Q: What does r2SCAN+rVV10 on rev-vdW-DF2 geometries give for an ordered monolayer of the phosphonic acid C6H7O3P (R-PO(OH)2 → RPO3H* + ½ H2, R = phenyl) on bare Mo(110) surface (4.09 molecules per nm², 2 per cell) (remark: this kind of calculation missed its lab check; such changes were mostly too negative)?
A: The work function difference (coated minus uncoated) is -2.79 eV.

Q: What does r2SCAN+rVV10 on rev-vdW-DF2 geometries give for an ordered monolayer of the alcohol C8H18O (R-OH → RO* + ½ H2, R = octyl) on bare Co(0001) surface (3.81 molecules per nm², 1 per cell) (remark: this kind of calculation missed its lab check; such changes were mostly too negative)?
A: The work function difference (coated minus uncoated) is -1.86 eV.